formula  space group  case  functional  shortest Zn–Si separation, defect charge +2 [Å]
FeSi-type RuSi  No. 198  Zn in an interstitial position  DFT (r2SCAN)  2.13